compound & symmetry & system & functional & remark & result \\
\hline
F⁻ + RhFCl⁺ ion-pair channel of gas-phase RhF2Cl under electron impact & - & - & CCSD(T)//ωB97X-D3(BJ) & not checked against measurements; a ground state's spin is unsure & thermodynamic threshold energy at 0 K 10.10 eV \\
Al & Fm-3m & F-H pair (F off-centre on a vacant Al site and interstitial H), 108-site supercell, 2.15 Å apart, sharing 1 host neighbour, F beside 3 Al, H beside 3 Al & RPBE on rescaled r2SCAN geometries & not checked against measurements; takes r2SCAN's k-mesh correction, which is too large for this functional; may include binding to the vacancy beside F; the interaction reaches far, so further shells and periodic images may matter & binding energy Eb (positive values indicate an attractive interaction) 0.271 eV \\
Ru(tmm)(CO)3 adsorbed on Ru(0001) precovered with 3.1 tmm per nm² & - & 1.59 nm² cell, tmm: trimethylenemethane & r2SCAN+rVV10//rev-vdW-DF2 & a rough estimate, and no saddle; the path's top lies elsewhere & adlayer penetration energy, referenced to the gas-phase molecule 0.47 eV \\
a free-standing (100) film of 12 cation layers cut from tetragonal (P42/nmc) Hf0.5Zr0.5O2 & - & indexed on a 3.6 × 3.6 × 5.2 Å cell, Hf and Zr in alternate planes, bare & PBEsol on r2SCAN+rVV10 geometries & not checked against measurements & energy of the uncleaved crystal above the bulk monoclinic phase (space group P21/c) 106.7 meV per cation \\
cyclo[CH(O)CHCHCHCH](ads) on Ir(211) & - & - & rev-vdW-DF2 & this method missed its lab check & formation energy (gas-phase references: H2O, CH4, H2) 3.83 eV \\
aqueous oxidation of the Si-Si bond of SiH2-SiH2 in the ring SiH2(SiH2)3 (a cluster model of amorphous silicon) by HO2⁻ & - & 3 additional explicit waters, etchant concentration 1 mol L⁻¹, via a stepwise oxidation mechanism, not the lowest route located & ωB97M-V/SMD//B3LYP-D4 & this method missed its lab check & activation free energy at 25 °C (largest rise from the reactants or any earlier minimum) 43.6 kJ mol⁻¹ \\
Rh-on-Rh(111) thermal ALD (pulse order: Rh(Me-amd)(CO)2, NH3, H2) & - & doses: 10 Pa for 2 s then 100 Pa for 10 s then 100 Pa for 10 s, with 5 s purges, Me-amd: N,N'-dimethylacetamidinate & a mean-field microkinetic model on r2SCAN+rVV10//rev-vdW-DF2 (worse than guessing on published processes) & this model missed its lab check; the model has no sink for the precursor's carbon, so any that stays limits growth; no sign that the precursor is stable; the slab's lower magnetic state isn't used & ALD window upper limit (scan range 50–400 °C) 300 °C \\
amorphous SiOCN with 11% H (modelled as Si40O40N18C10H14) & - & reaction Si-N + H2 → Si-H + H-N of one molecule with one Si-N bond, at one 1.74 Å bond picked for a low transition state, with the attacked Si bonded to 1 O, 1 N and 2 C, and the leaving N to 1 H and 2 Si at angles of 113° and 121° to the bond & r2SCAN+rVV10 & the glass is a bond-switching model; the highest of 2 saddles & change in zero-point energy from the isolated gas molecule and empty glass to the transition state 0.12 eV \\